{"compound": "magnesium scandium selenide", "space_group": "P6122, hexagonal", "method": "DFT (r2SCAN)", "bulk modulus B [GPa]": 63}
{"compound": "monoclinic indium digermanate", "method": "r2SCAN+rVV10", "bulk modulus B [GPa]": 151}